| Formula | System | Method | Remark | Net spin on all the Pt atoms [electrons] | Net spin on all the S atoms [electrons] | Net spin on all the Si atoms [electrons] |
|---|---|---|---|---|---|---|
| diamond cubic Si | Pt-S pair (Pt$_\text{Si}$–S$_\text{Si}$), charge -1, spin 1/2, about Cs symmetry | DD-PBE0 on HSE06 geometries | this charge is never the stable one | 0.22 | 0.02 | 0.76 |